DFT results

[DFT-LDA] wz-Zn₀.₆₇Mg₀.₃₃O with Ti and compensating vacancies on 4.17% and 4.17% of the cation lattice sites, respectively, relaxed lattice parameters and positions (zero stress), one Zn₂₈Mg₁₆Ti₂O₄₈ SQS, no configurational averaging (remark: not checked against measurements): static permittivity perpendicular to c (at fixed strain) = 7.72, static permittivity along c (at fixed strain) = 14.45
[r2SCAN+rVV10] In and La co-doped wurtzite AlN (16.7% and 16.7% of cation sites, respectively), relaxed lattice parameters and positions (zero stress), one Al₃₂In₈La₈N₄₈ SQS, no configurational averaging: static permittivity perpendicular to c (at fixed strain) = 12.05, static permittivity along c (at fixed strain) = 13.81
[GGA-PBEsol] wurtzite ZnO alloyed with Cd at 8.33% of the cation sites, (0001) thin film under -1% biaxial strain, one quasirandom Zn₄₄Cd₄O₄₈ supercell (remark: not checked against measurements; the gap is narrow, which makes responses unsure): static permittivity perpendicular to c (at fixed strain) = 10.44, static permittivity along c (at fixed strain) = 11.20
[GGA-PBEsol] Be and Ge co-doped wurtzite GaN (16.7% and 16.7% of cation sites, respectively), relaxed lattice parameters and positions (zero stress), one Ga₃₂Be₈Ge₈N₄₈ SQS, no configurational averaging (remark: not checked against measurements): static permittivity perpendicular to c (at fixed strain) = 10.47, static permittivity along c (at fixed strain) = 11.58
[r2SCAN+rVV10] Na and B co-doped wurtzite ZnO (25% and 25% of cation sites, respectively), relaxed lattice parameters and positions (zero stress), one Zn₂₄Na₁₂B₁₂O₄₈ SQS, no configurational averaging (remark: not checked against measurements): static permittivity perpendicular to c (at fixed strain) = 9.44, static permittivity along c (at fixed strain) = 8.28
[GGA-PBEsol] wurtzite AlN with In on 8.33% of the cation sites and Gd on 8.33% of the cation sites, stress-free, one quasi-random Al40In4Gd4N48 cell: static permittivity perpendicular to c (at fixed strain) = 9.45, static permittivity along c (at fixed strain) = 11.19
[DFT-LDA] wurtzite GaN with Sr on 25% of the cation sites and Ti on 25% of the cation sites, stress-free, one quasi-random Ga24Sr12Ti12N48 cell (remark: not checked against measurements): static permittivity perpendicular to c (at fixed strain) = 13.59, static permittivity along c (at fixed strain) = 15.91